Computed values

compound; space group; system; theory; remark; result
pyrochlore lanthanum hafnium oxide; Fd-3m; oxygen vacancy (V_O), 48f site at (0.42, 0.12, 0.12); DD-RSH-CAM; -; "E(+2/+1) - E_VBM 4.55 eV; E_CBM - E(+2/+1) 2.65 eV; E(+1/0) - E_VBM 5.29 eV; E_CBM - E(+1/0) 1.92 eV"
2H-copper scandium oxide; -; oxygen vacancy (V_O); DD-RSH-CAM; further charges may be stable; "E(+2/+1) - E_VBM 0.94 eV; E_CBM - E(+2/+1) 3.74 eV; E(+1/0) - E_VBM 1.66 eV; E_CBM - E(+1/0) 3.02 eV"
delafossite ScAgO2; R-3m; hydrogen in an interstitial position (H_i); DFT-HSE06; -; "E(+1/-1) - E_VBM 2.56 eV; E_CBM - E(+1/-1) 0.96 eV"
rhombohedral double perovskite BiBa2SbO6; -; oxygen vacancy (V_O); DFT-HSE06; -; "E(+2/0) - E_VBM 1.48 eV; E_CBM - E(+2/0) 1.38 eV; E(0/-2) - E_VBM 2.49 eV; E_CBM - E(0/-2) 0.38 eV"